Simulation summary

1. CaInF5 in No. 15: DFT (r2SCAN) (remark: without LO-TO splitting) highest Γ-point phonon frequency 581 1/cm
2. Na3SnSi3O9F in C2/m: DFT (r2SCAN) (remark: without LO-TO splitting) highest Γ-point phonon frequency 1112 1/cm
3. Cs2CaTa6Cl18 in No. 148: DFT (r2SCAN) (remark: without LO-TO splitting) highest Γ-point phonon frequency 336 1/cm
4. ZnVO3 in Cmcm: PBEsol+U (remark: without LO-TO splitting) highest Γ-point phonon frequency 970 1/cm